Formula & Functional & Remark & Segregation energy from the same defect in bulk RhAl (negative if bound) [eV] \\
\hline
diffusion of the interstitial O along the Σ3 (111)[1-10] symmetric tilt grain boundary in CsCl-type RhAl & DFT-r2SCAN & not checked against measurements & -1.27 \\